CoNiTi2O6 (space group R3)
functional: DFT-PBEsol
remark: not the ground state
unit cell dimension a: 5.008 Å
c lattice constant: 13.64 Å

NiAs-type MgS (space group P63/mmc), substitutional Li on the Mg site (LiMg), 1/18 substitution
functional: DFT-PBEsol
calculated widest DOS gap near the Fermi level EF: 3.310 eV
calculated energy gap between occupied and unoccupied states: 0.000 eV

NbW (space group Cmmm)
functional: DFT-PBEsol
unit cell dimension a: 3.203 Å
unit-cell edge length b: 4.514 Å
c lattice constant: 4.537 Å
density: 14.01 g/cc
mean nearest-neighbour (NN) spacing: 2.768 Å
shortest interatomic distance: 2.768 Å

cristobalite-type GeO2 (space group P41212)
functional: DFT-PBEsol
density: 3.898 g/cc
mean nearest-neighbour (NN) spacing: 1.753 Å
unit cell dimension a: 4.981 Å
c lattice constant: 7.185 Å
mean separation ⟨d⟩ between germanium and its 4 closest neighbors: 1.754 Å
expt.: a = 4.99, c = 7.06 Å (α-cristobalite type); GeO2 (rutile, P42/mnm): density = 6.2777 g/cm³ (298 K, X-ray density)

Ti2AgLi (space group P4mm), substitutional Hf on the Ti site (HfTi) (next to 4 Li and 8 Ti), x_Hf = 12.5%
functional: r2SCAN+D3(BJ)-ATM+SOC
density of states within about 0.4 eV of the Fermi energy: 0.520 states/eV per atom

(110) ordered Mg0.5Zn0.5Se surface (space group P4/mmm), slab thickness = 10.9 Å
functional: CHGNet 0.3.0 (machine-learned potential)
surface energy per unit area: 0.1 J m⁻²

ordered Zn0.75Cd0.25Se0.5S0.5 (space group Pm)
functional: revPBE+D3
harmonic average of the effective mass of holes over crystal directions: 0.350 m_0

HfO2 (space group P42/nmc)
functional: DFT (LDA)
calculated Eg^dir: 4.569 eV
expt.: HfO2 (phase not stated): smallest direct gap = 5.9 eV

(001) CuZnS4 surface (space group P21/c), slab thickness = 11.9 Å
functional: DFT-PBE
density of states within about 0.2 eV of the Fermi energy: 0.385 states/eV per atom

(100) FeB2 surface (space group Pnma), slab thickness = 4.8 Å
functional: DFT-r2SCAN
E_vac − E_VBM: 5.3 eV

ScInAlN3 (space group Cc), Sn substituting for Al, 1 in 6
functional: DFT-r2SCAN
calculated widest DOS gap near the Fermi level EF: 2.383 eV
calculated energy gap between occupied and unoccupied states: 0.000 eV

scheelite-type PbWO4 (space group I41/a), (001) surface, 9.2 Å film
functional: HSE06@PBE
calculated Eg^dir: 4.776 eV
expt.: bulk PbWO4 (scheelite, I41/a): band gap = 3.9 eV

(111) fcc Co surface, slab thickness = 10.0 Å
functional: WC
total magnetic moment per atom: 1.7 Bohr magnetons per atom

Ti3MoAl8 (space group Amm2), neutral Ti vacancy (VTi) (site 3 of 3), cell size N_atoms = 36
functional: DFT-PBEsol
density of states within about 0.4 eV of the Fermi energy: 0.513 states/eV per atom

GeSi3C3Sn (space group P3m1), neutral Ge antisite on the Si site (GeSi) (site 3 of 3), cell size N_atoms = 32
functional: DFT-PBE
density of states within about 0.4 eV of the Fermi energy: 0.127 states/eV per atom

HfZrS4 (space group I-4m2), (100) surface, 5.1 Å film
functional: HSE06@PBE
E_vac − E_VBM: 6.9 eV

NbN, (11-20)-oriented slab, t ≈ 9 Å, outermost Nb atoms replaced with Ga
functional: DFT (LDA)
density of states within about 0.2 eV of the Fermi energy: 0.275 states/eV per atom

BaSb2O6 (space group P-31m), neutral Sb vacancy (VSb), 27 atoms per supercell, pure elements as reference
functional: SevenNet-0 (machine-learned potential)
E_f: 12.3 eV

TaNb3CN3 (space group P4mm)
functional: PET-OMAD-S (machine-learned potential)
volume per atom: 11 Å³ per atom

TiS2, neutral S vacancy (VS) in a sheet, cell size N_atoms = 48
functional: DFT-PBE
work function φ: 5.5 eV

ordered Si0.5Ge0.5O2 (space group C2221)
functional: DFT-r2SCAN
E_form: -2.4 eV per atom

ordered ZrPtSi1.5Ge0.5 (space group Pmm2)
functional: DFT (LDA)
E_form: -0.7 eV per atom

rhombohedral Al4C3 (space group R-3m)
functional: PET-OMat-S (machine-learned potential)
E_form: -0.1 eV per atom
expt.: formation enthalpy = -208.8 kJ/mol, or -0.3092 eV/atom (298.15 K)

Zr, (0001)-oriented slab, t ≈ 8 Å, outermost Zr atoms replaced with Fe
functional: DFT-PBE
calculated band gap Eg: 0.0 eV

(11-20) Ga2AlP3 surface (space group P3m1), slab thickness = 3.9 Å
functional: PET-OMAD-S (machine-learned potential)
surface energy per unit area: 0.8 J m⁻²

(010) HfCoNiSi2 surface (space group C2/m), slab thickness = 3.7 Å
functional: DFT-r2SCAN
surface energy per unit area: 2.3 J m⁻²

ZrTiO4 (space group C2/m), (110) surface, 11.0 Å film
functional: r2SCAN+D3(BJ)
E_vac − E_VBM: 7.3 eV

ordered Hf0.75Zr0.25S1.25Se0.75 (space group Pm), two-dimensional (2D) nanosheet, 1 ML
functional: PBE+D3(BJ)
cleavage energy: 0.4 J m⁻²

MgSiO3 (space group R32), neutral Mg vacancy (VMg), 40 atoms per supercell, pure elements as reference
functional: MACE-MPA-0 (machine-learned potential)
E_f: 6.8 eV

AlGaN2 (space group P3m1), (11-20) surface, 7.9 Å film
functional: DFT-PBEsol
E_vac − E_VBM: 5.8 eV

(110) zinc-blende GaN surface (space group F-43m), slab thickness = 9.5 Å
functional: DFT-PBEsol
E_vac − E_VBM: 5.8 eV
expt.: GaN (P63mc): ionisation energy = 7.5 eV (p-type; sum of electron affinity and band gap)

LiGaSiO4 (space group C2/m), neutral Li vacancy, 28-atom cell
functional: DFT (LDA)
remark: doubtful: the moment doesn't fit the electron count, so bands are partly filled on this k-mesh
M_tot per cell: 0.763 Bohr magnetons
highest spin magnetic moment among all atomic sites: 0.131 Bohr magnetons